Sc4WRu5 (P4/mmm), (110) facet, thickness t = 8.9 Å | optB88-vdW (remark: doubtful: it includes the strain energy of another functional's geometry) | surface energy: 2.20 J/m²